PBEsol ΔSCF on HSE06 geometries gives a Si atom (bonded to 3 O at 1.60 to 1.61 Å and 1 N at 1.73 Å; bonded to the added O; 0.8 Å into the amorphous SiO2 from the interface) at an N dangling bond (backed by two Si) with O in place of the N (charge 0; 0.1 Å into the amorphous SiO2 from the interface) in a stack of nitrided SiO2 on Si0.75Ge0.25(110) biaxially strained to Si (remark: atoms' shifts narrowly missed their lab check; one small model of the interface; the frozen core made Si's shifts 12% too large in test molecules) a Si 2p BE shift vs. the same atom without the defect of 0.34 eV, a Si 2p ΔBE, initial-state part (with defect minus without, same atom) of 0.25 eV and a final-state (screening) contribution to the Si 2p binding energy shift relative to the same atom in the defect-free structure of 0.09 eV.

PBEsol ΔSCF on HSE06 geometries predicts that a Si atom (bonded to 4 C at 1.87 to 1.96 Å; 2.5 Å from the defect's centre; 0.7 Å into the 4H-SiC from the interface at the Si face (0001) of 4H-SiC) at interstitial H (charge +1; 1.1 Å into the amorphous SiO2 from the interface at the Si face (0001) of 4H-SiC) in a stack of nitrided SiO2 film on the polar 4H-SiC surfaces (remark: atoms' shifts narrowly missed their lab check; one small model of the interface; the frozen core made Si's shifts 12% too large in test molecules) has a Si 2p binding energy shift with respect to the average in the interior of defect-free 4H-SiC of 0.63 eV, an initial-state (IS) core-level shift ΔEIS of Si 2p, with the mean binding energy inside defect-free 4H-SiC taken as zero of 0.61 eV and a Si 2p final-state shift with respect to the mean line in the interior of pristine 4H-SiC of 0.02 eV.

PBEsol ΔSCF on HSE06 geometries gives a Si atom (bonded to 1 P at 2.29 Å and 3 Si at 2.33 to 2.36 Å; bonded to the added P; 2.5 Å into the Si from the interface) at a Si dangling bond (backed by two Si and one O) with P in place of the Si (charge 0; 1.1 Å into the Si from the interface) in a stack of SiO2/Si(001) interface (remark: atoms' shifts narrowly missed their lab check; one small model of the interface; the frozen core made Si's shifts 12% too large in test molecules) a Si 2p BE shift (zero at the mean line inside defect-free Si) of -0.04 eV, a Si 2p binding energy shift due to initial-state effects, relative to the line averaged over the silicon interior before the defect is introduced of -0.14 eV and a contribution of final-state effects to ΔEB(Si 2p), measured from the mean EB inside the Si without the defect of 0.10 eV.

PBEsol ΔSCF on HSE06 geometries gives a Si atom (bonded to 3 N at 1.70 to 1.77 Å and 1 Se at 2.30 Å; bonded to the added Se; 2.1 Å into the amorphous Si3N4 from the interface at the metal face (0001) of Al0.25Ga0.75N) at an N dangling bond (backed by two Si and one Al) with Se in place of the N (charge +2; 1.4 Å into the amorphous Si3N4 from the interface at the metal face (0001) of Al0.25Ga0.75N) in a stack of Si3N4 on the polar faces of Al0.25Ga0.75N (remark: atoms' shifts narrowly missed their lab check; one small model of the interface; includes a wider rearrangement of the stack; its carriers may lie in a trap of the stack's own; a bond of the stack has broken; the frozen core made Si's shifts 12% too large in test molecules) a ΔEB(Si 2p) referenced to the average line position inside the a-Si3N4 layer without the defect of 0.42 eV, a Si 2p initial-state shift with respect to the average binding energy in the interior of the amorphous Si3N4 without the defect of 0.70 eV and a screening contribution to the Si 2p binding-energy shift with respect to the average inside the a-Si3N4 without the defect of -0.28 eV.